Computed values

transition-state theory on HSE06-D3(BJ)//r2SCAN+rVV10 run on a-Si₂N₂O (1.7 NH₂ nm⁻², 3.4 OH nm⁻², 3.4 NH nm⁻²), etch step (*NH)2(*O)SiF + HF(g) + H2O(g) → (*NH)(*O)SiF2 + *NH2 + H2O(g) (HF breaking the Si-N back bond, with H2O as the proton's relay), Si–F = 1.59 Å, Si–O = 1.64 Å and Si–N = 1.69/1.71 Å at the reacting Si before scission of its 1.71 Å bond, 1.18 nm² supercell (remark: r2SCAN+rVV10 missed its lab check on barriers; a higher saddle may lie on the way; a proton is already shared or passed in the adsorbed state; its edge-sharing tetrahedra may be unusually reactive; one patch of a glass that a learned potential made; one site of one small amorphous model; the surface is metastable, as it has a lower form) finished: log10 of the rate constant of crossing the barrier in s⁻¹ (from the adsorbed state, 25 °C) = -9.6, log10 of the rate constant of crossing the barrier in s⁻¹ (from the adsorbed state, 250 °C) = -0.5, log10 of the rate constant of crossing the barrier in s⁻¹ (from the adsorbed state, 600 °C) = 4.2
ωB97M-V//ωB97X-D3(BJ) run on gas-phase dissociative electron attachment e⁻ + Cu(nacnac)(NH3) → Cu(NH3)⁻ (as loosely held pieces) + nacnac, nacnac: N,N'-dimethyl-2,4-pentanediiminato (remark: not checked against measurements) finished: thermochemical threshold energy at 0 K = 2.92 eV
r2SCAN+rVV10 with PBEsol's Born charges and ε∞ run on a (111) superlattice of rock-salt MgO and BeO, 4 and 2 cation planes in turn, stress-free, space group P21/m, pseudocubic axes a ≤ b ≤ c, single domain at 0 K and fixed strain (remark: not checked against measurements; r2SCAN+rVV10 misses the rise in permittivity seen in real (Be,Mg)O films) finished: mean static permittivity = 9.04, static permittivity normal to the layers = 7.99, static permittivity along a = 8.05, static permittivity along b = 8.05, static permittivity along c = 11.0
HSE06 run on H at an interstitial site in amorphous Sn-Zn oxide (Sn:Zn = 2:1 at. ratio) (remark: a learned potential made the glass; probably too shallow; leaves out levels buried in the valence band) finished: standard deviation over sites of the filled Kohn-Sham level of H (charge -1) = 0.13 eV
optB86b-vdW on r2SCAN geometries run on NbN in #187, Ga diffusion by exchange with a vacancy, substitutional on the Nb site, paired with a Nb vacancy, chemical potentials limited by the elemental phases or spontaneous vacancy formation, competing compounds neglected (remark: the same calculation in r2SCAN missed its lab check; diffusion in real samples may be far faster) finished: activation energy of diffusion with equilibrium vacancies (Nb-rich) = 6.03 eV, activation energy of diffusion with equilibrium vacancies (N-rich) = 3.36 eV
PBE0-D3(BJ) on r2SCAN+rVV10 geometries run on vitreous GeO₂, one H2O molecule, at the bottleneck of one simulation cell, centered 2.01 Å from the nearest atom of the unperturbed glass, shortest guest–host contact H···O 1.93 Å (remark: not checked against measurements; a learned potential made the glass; one of the path's saddles is unconfirmed, so the barrier may be too low; a lower path may be missing) finished: barrier to permeation (highest point of the easiest path through the glass, relative to the free gas) = 0.04 eV, barrier to diffusion (highest point of the easiest path through the glass, relative to the lowest site) = 1.18 eV
HSE06 ΔSCF on r2SCAN+rVV10 geometries run on dimerized Ge(100) (2×1) fully covered by OH/H pairs, one per dimer, with the OH groups in line along one side of the row, C atom (in C9H21O3Ti; bonded to 3 H and C; one of 6 alike) of the adsorbed product of the step O-H* + Ti(OiPr)4 → O-Ti(OiPr)3* + iPrOH, θ = 0.78 nm⁻² (remark: its lab check passed, but had no case like this; the product may have lower forms) finished: core-level C 1s binding energy (from the vacuum level of the adsorbate-free surface, calibrated to one measured line) = 289.51 eV
r2SCAN run on amorphous Ga-Zn oxide (Ga:Zn = 1:5), O atom (bonded to 1 Ga and 2 Zn; 3.84 Å from the defect) at interstitial H (charge -1; as H on metal; nearest metals Zn at 1.7 Å, Zn at 1.8 Å, Zn at 2.8 Å, Zn at 3.3 Å and Zn at 3.4 Å) (remark: not checked against measurements; a learned potential made the glass; usually not the lowest form at this charge; without the cell's charged background, about 0.2 eV higher per unit of positive charge; with the core hole its sign may differ) finished: initial-state O 1s binding-energy shift (relative to its element's mean in the defect-free film) = -0.26 eV, initial-state O 1s binding-energy shift (relative to the same atom without the defect) = -0.06 eV
r2SCAN on HSE06 geometries run on rutile SnO₂, Nb–Zn complex (Nb_Sn–Zn_Sn), charge +1, spin 1, about C1 symmetry, nucleus: O with 2 Sn at 2.15 to 2.17 Å and 1 Zn at 2.32 Å, with the most spin (remark: in a test radical the isotropic part was over 25% off the all-electron value) finished: isotropic ¹⁷O hyperfine coupling a = -49.5 MHz, axial ¹⁷O hyperfine coupling b (A∥ = a + 2b) = -61.8 MHz
rev-vdW-DF2 run on SiCl4 adsorbed on Si-terminated CoSi2(111) precovered with 2.7 Me-amd per nm², 1.49 nm² cell, Me-amd: N,N'-dimethylacetamidinate (remark: this method missed its lab check on clean surfaces; the layer has a lower arrangement that the search missed) finished: adsorption energy (negative if bound) = -0.77 eV
optB88-vdW on rev-vdW-DF2 geometries run on unmodified rhodium (111), ordered monolayer of the alcohol C10H5F17O (R-OH → RO* + ½ H2, R = 1H,1H,2H,2H-perfluorodecyl), surface density 2.3 molecules per nm², 1 in each cell (remark: not checked against measurements) finished: reaction energy per molecule (from the uncoated surface and the gas, negative if favourable) = -1.31 eV
harmonic transition-state theory on r2SCAN+rVV10//rev-vdW-DF2 run on surface reaction Ru(acac)2(CO)₂* -> Ru(acac)(CO)₂* + acac* on the (101̄5) surface of Ru precovered with 10.6 B per nm², 1.69 nm² cell, acac: acetylacetonate (remark: the same calculation in rev-vdW-DF2 missed its lab check on clean surfaces' barriers; the surface itself rearranges; the barrier may be too high, as the path starts above the reactants' lowest state; the search may have missed a lower arrangement of the layer; DFT didn't follow the whole path; may be too fast, as any rise to the separated fragments isn't counted) finished: log10 of the forward rate constant in s⁻¹ (200 °C) = 6.2, log10 of the forward rate constant in s⁻¹ (300 °C) = 7.2, log10 of the forward rate constant in s⁻¹ (400 °C) = 8.0